At the SevenNet-l3i5 (machine-learned potential) level, CeCoNiSb2 (P4/nmm) shows a minimum optical phonon frequency ω_min at the Γ point (imaginary modes negative) of -49.34 cm⁻¹.
According to SevenNet-0+D3(BJ) (machine-learned potential), ScInGaAlS6 (R3) has a minimum optical phonon frequency ω_min at the Γ point (imaginary modes negative) of 59.80 cm⁻¹.
According to MACE-MPA-0 (machine-learned potential), ScAlO3 (R-3) has a minimum optical phonon frequency ω_min at the Γ point (imaginary modes negative) of 197.1 cm⁻¹.
At the vdW-DF-cx level, MgCuSb (P63/mmc) shows a minimum optical phonon frequency ω_min at the Γ point (imaginary modes negative) of -103.6 cm⁻¹.
According to HSE06+D3(BJ), C6HBr2N3O6 (C2) (at 3 GPa) has a minimum optical phonon frequency ω_min at the Γ point (imaginary modes negative) of 48.64 cm⁻¹.
At the MACE-MPA-0 (machine-learned potential) level, YOs2Ge2 (I4/mmm) shows a minimum optical phonon frequency ω_min at the Γ point (imaginary modes negative) of 67.82 cm⁻¹.
According to rVV10, C16H12N2O8PtS4 (P-1) (at 2 gigapascals) has a minimum optical phonon frequency ω_min at the Γ point (imaginary modes negative) of 65.45 cm⁻¹.
According to AM05, ZnLi7 (Fm-3m) has a minimum optical phonon frequency ω_min at the Γ point (imaginary modes negative) of 95.65 cm⁻¹.